Within WC, CoSe (space group P63/mmc) (at 3 GPa) is found to have a lowest optical phonon at the zone centre (negative if imaginary) of 102.8 cm⁻¹.
Within LDA, a 2D form of ordered MoSe$_{0.5}$S$_{1.5}$ (+2.4% uniaxial strain along a shortest lattice vector) is found to have a computed smallest direct gap of 1.627 eV.
ordered Zr$_{0.25}$Ti$_{0.75}$O$_2$ (space group P1, no. 1) was studied in LDA+U (remark: doubtful), where its mean electron effective mass equals 3.13 m_e.
TiSi$_2$O$_6$ (space group C2, no. 5) (-1% uniaxial strain along [010]) was studied in PBEsol (remark: doubtful), where its mean electron effective mass equals 6.23 m_e.
ordered W$_{0.5}$Mo$_{0.5}$ (space group Cmmm, no. 65) (+1.5% uniaxial strain along [001]) was studied in PBEsol, where its lattice constant a equals 3.133 Å, its lattice constant b equals 4.415 Å, its lattice constant c equals 4.521 Å, its density equals 14.86 g/cm³, its mean distance to the nearest neighbour equals 2.707 Å and its shortest distance from W to its first shell of neighbours equals 2.707 Å.
Ti$_4$Ca$_2$SrBaO$_{12}$ (space group I4/mmm, no. 139) (+2% biaxial strain in the (001) plane) was studied in PBE0+D3(BJ)-ATM, where its computed band gap equals 3.93 eV.
ZnMgSi$_2$O$_6$ (space group Pmc2$_1$, no. 26) was studied in SevenNet-l3i5+D3(BJ) (machine-learned potential), where its formation energy equals -2.41 eV/atom.
LaBa$_2$SbO$_6$ (space group R-3, no. 148) was studied in r²SCAN, where its shear modulus (Hill average) equals 24.65 GPa, its Young's modulus (Hill average) equals 69.48 GPa, its elastic constant C11 equals 176.1 GPa, its elastic constant C12 equals 127.3 GPa and its elastic constant C13 equals 92.11 GPa.